Q: What does r2SCAN give for the La-Cu pair (La_Hf–Cu_i) in monoclinic hafnium dioxide (charge +2) (remark: such values missed their lab check, which had only other elements; the frozen core may make Hf's shifts 10 to 20% too large)?
A: The defect-induced change in the 4f binding energy of one hafnium atom 2.4 Å from the center of the defect (initial-state model, relative to the perfect crystal) is 0.45 eV, the defect-induced change in the 4f binding energy of one hafnium atom 2.7 Å from the center of the defect (initial-state model, relative to the perfect crystal) is 0.66 eV, the defect-induced change in the 4f binding energy of one hafnium atom 3.9 Å from the center of the defect (initial-state model, relative to the perfect crystal) is 0.52 eV and the defect-induced change in the 4f binding energy of one hafnium atom 4.2 Å from the center of the defect (initial-state model, relative to the perfect crystal) is 0.66 eV.

Q: What does r2SCAN give for F on O's site next to La on Hf's site in HfZrO4 (space group Pc) (polar orthorhombic phase, Hf and Zr in alternate (001) planes, charge 0, on the O site with 2 Hf at 2.04 to 2.13 Å and 1 Zr at 2.17 Å) (remark: such values missed their lab check, which had only other elements; the frozen core may make Hf's shifts 10 to 20% too large)?
A: The defect-induced change in the 4f binding energy of one hafnium atom 3.0 Å from the center of the defect (initial-state model, relative to the perfect crystal) is 0.26 eV.